## dimerized Si(100)-(2×1) with one terminal Si-Br bond per dimer atom, etch step (*Si)2(*SiBr)SiBr + HF(g) → (*Si)2(*SiBr)SiF + HBr(g) (HF replacing Br), simulation box with 1.18 nm² in-plane area
HSE06-D3(BJ)//r²SCAN+rVV10 results
remark: r2SCAN+rVV10 missed its lab check on barriers
activation energy from the adsorbed state: 1.26 eV
relative TS energy (separated reactants = 0): 1.14 eV
backward activation energy Ea,b (adsorbed products as reference): 1.31 eV
largest forward energy span between any two states of the reaction profile, including desorption: 1.26 eV

## Si0.5Ge0.5(100), with OH on each dimer's Si and H on its Ge, on alternate sides of the row, reaction Ge-H* + SiMe3(NMe2) → Ge-SiMe3* + HNMe2 (SiMe3(NMe2) = (dimethylamino)trimethylsilane), 1.22 nm² of surface per supercell
r²SCAN+rVV10 results
remark: this method missed its lab check on barriers; one random arrangement of the alloy
activation barrier from the adsorbed state: 1.19 eV
ETS − E(separated reactants): 0.32 eV

## dimerized Ge(100)-(2×1) with one terminal Ge-Cl bond per dimer atom, etch step (*Ge)2(*GeCl)GeCl + MeOH(g) → (*Ge)2(*GeCl)Ge(OCH3) + HCl(g) (MeOH replacing Cl), simulation box with 1.28 nm² in-plane area
rev-vdW-DF2//r²SCAN+rVV10 results
remark: r2SCAN+rVV10 missed its lab check on barriers; the saddle may be that of another motion
activation energy from the adsorbed state: 0.69 eV
relative TS energy (separated reactants = 0): 0.32 eV
backward activation energy Ea,b (adsorbed products as reference): 0.13 eV
largest forward energy span between any two states of the reaction profile, including desorption: 0.79 eV

## α-cristobalite SiO2(101) surface with 4.9 single silanols/nm², etch step (*O)3SiCl + H2O(g) → (*O)2SiCl(OH) + *OH (H2O breaking the Si-O back bond), simulation box with 1.63 nm² in-plane area
HSE06-D3(BJ)//r²SCAN+rVV10 with a CCSD(T) cluster correction results
remark: r2SCAN+rVV10 missed its lab check on barriers; a higher saddle may lie on the way
activation energy from the adsorbed state: 1.94 eV
relative TS energy (separated reactants = 0): 1.33 eV
reverse activation energy: 1.26 eV

## aminated monoclinic HfO2(001), with 3.8 bridging NH2 and 3.8 bridging OH per nm², etch step HCl(g) → Cl (on 1 Hf) + H (on 1 O) (HCl splitting its H-Cl bond, starting over Hf and O), 1.06 nm² cell
r²SCAN+rVV10 results
remark: not checked against measurements; no saddle was found; the surface is metastable, as it has a lower form
barrier height measured from the initial state of the reaction path: 0.00 eV

## β-Si3N4(0001) with mixed OH/NH termination (6.0 and 6.0 groups per nm², respectively), reaction O-H* + MoO2Br2 → O-MoOBr2(OH)*, 1.50 nm² of surface per supercell
rev-vdW-DF2//r²SCAN+rVV10 results
remark: r2SCAN+rVV10 missed its lab check on barriers; a lower path may exist; the slab has a lower form
activation barrier from the adsorbed state: 1.33 eV
ETS − E(separated reactants): 0.69 eV

## Ru(0001) (clean surface), reaction CoCp(CO)2 → C7H4CoO2* + H* (by C-H scission; CoCp(CO)2 = dicarbonyl(cyclopentadienyl)cobalt), 1.01 nm² of surface per supercell
rev-vdW-DF2//r²SCAN+rVV10 results
remark: r2SCAN+rVV10 missed its lab check on barriers; a lower path may exist
activation barrier from the adsorbed state: 0.62 eV
ETS − E(separated reactants): -2.72 eV

## amorphous Al2O3 with 7.2 OH per nm², reaction RuCp2 → Ru(C5H5)* + C5H5* (RuCp2 = bis(cyclopentadienyl)ruthenium), 1.11 nm² cell
r²SCAN+rVV10 results
remark: this method missed its lab check on barriers; a higher saddle may lie on the way; one patch of a glass that a learned potential made; the saddle covers only part of the step; the saddle may be that of another motion; the slab has a lower form
activation barrier from the adsorbed state: 3.41 eV
ETS − E(separated reactants): 2.51 eV